{"compound": "gaseous Hf(OMe)4(CO)⁺", "system": "doublet, cation of: carbonyltetramethoxohafnium", "method": "ωB97X-D3(BJ)", "Hirshfeld atomic charge of Hf [e]": 0.83, "least positive Hirshfeld partial charge on a methoxide ligand [e]": -0.15, "most positive Hirshfeld partial charge on a single methoxide ligand [e]": 0.33, "charge on the carbonyl ligand from Hirshfeld population analysis [e]": 0.25, "Hirshfeld spin on Hf": 0.01, "minimum Hirshfeld spin population on a single methoxide ligand": 0.00}
{"compound": "gaseous HfCl2Br", "system": "name: bromodichlorohafnium", "method": "ωB97X-D3(BJ)", "Hirshfeld atomic charge of Hf [e]": 0.54, "Hirshfeld charge on each Cl atom [e]": -0.19, "Hirshfeld atomic charge of Br [e]": -0.17, "Hirshfeld spin on Hf": 0.95, "Hirshfeld spin population per Cl atom": 0.02, "Hirshfeld spin on Br": 0.02}
{"compound": "gaseous HfHF", "system": "name: fluorohydridohafnium", "method": "ωB97X-D3(BJ)", "Hirshfeld atomic charge of Hf [e]": 0.47, "Hirshfeld atomic charge of H [e]": -0.20, "Hirshfeld atomic charge of F [e]": -0.27}
{"compound": "gaseous HfCpF3⁺", "system": "doublet, cation of: (cyclopentadienyl)trifluorohafnium", "method": "ωB97X-D3(BJ)", "Hirshfeld atomic charge of Hf [e]": 0.95, "Hirshfeld charge of the cyclopentadienyl ligand [e]": 0.74, "Hirshfeld charge on each F atom [e]": -0.23, "Hirshfeld spin on Hf": 0.07, "Hirshfeld spin population of the cyclopentadienyl (Cp) group": 0.89, "Hirshfeld spin population per F atom": 0.00}
{"compound": "gaseous Hf(OMe)3⁺", "system": "singlet, cation of: trimethoxohafnium", "method": "ωB97X-D3(BJ)", "Hirshfeld atomic charge of Hf [e]": 1.24, "Hirshfeld charge on each methoxy ligand [e]": -0.08}
{"compound": "gaseous HfH4⁻", "system": "doublet, anion of: hafnium tetrahydride", "method": "ωB97X-D3(BJ)", "Hirshfeld atomic charge of Hf [e]": 0.09, "Hirshfeld charge on each H atom [e]": -0.27, "Hirshfeld spin on Hf": 0.92, "Hirshfeld spin population per H atom": 0.02}
{"compound": "gaseous HfCl3(Me-amd)", "system": "name: trichloro(N,N'-dimethylacetamidinato)hafnium", "method": "ωB97X-D3(BJ)", "Hirshfeld atomic charge of Hf [e]": 0.65, "lowest Cl Hirshfeld atomic charge [e]": -0.24, "maximum Cl partial atomic charge (Hirshfeld) [e]": -0.21, "Hirshfeld charge on the N,N'-dimethylacetamidinato ligand [e]": 0.02}
{"compound": "gaseous HfCl(OH)", "system": "name: chloro(hydroxo)hafnium", "method": "ωB97X-D3(BJ)", "Hirshfeld atomic charge of Hf [e]": 0.44, "Hirshfeld atomic charge of Cl [e]": -0.25, "Hirshfeld (stockholder) charge of coordinated OH [e]": -0.19}
{"compound": "gaseous Hf(OMe)", "system": "name: methoxohafnium", "method": "ωB97X-D3(BJ)", "Hirshfeld atomic charge of Hf [e]": 0.17, "Hirshfeld charge on the methoxy ligand [e]": -0.17, "Hirshfeld spin on Hf": 1.00, "Hirshfeld spin population on the methoxo ligand": 0.00}
{"compound": "gaseous HfCl", "system": "name: hafnium monochloride", "method": "ωB97X-D3(BJ)", "Hirshfeld atomic charge of Hf [e]": 0.20, "Hirshfeld atomic charge of Cl [e]": -0.20, "Hirshfeld spin on Hf": 1.00, "Hirshfeld spin on Cl": 0.00}
{"compound": "gaseous Hf(iPr)Cl3⁻", "system": "doublet, anion of: trichloro(isopropyl)hafnium", "method": "ωB97X-D3(BJ)", "Hirshfeld atomic charge of Hf [e]": 0.38, "total Hirshfeld charge of the CH(CH₃)₂ moiety [e]": -0.38, "Hirshfeld charge on each Cl atom [e]": -0.33, "Hirshfeld spin on Hf": 0.83, "Hirshfeld spin population on the isopropyl ligand": 0.06, "Hirshfeld spin population per Cl atom": 0.04}
{"compound": "gaseous HfOBr⁻", "system": "singlet, anion of: bromooxohafnium", "method": "ωB97X-D3(BJ)", "Hirshfeld atomic charge of Hf [e]": -0.05, "Hirshfeld atomic charge of O [e]": -0.57, "Hirshfeld atomic charge of Br [e]": -0.38}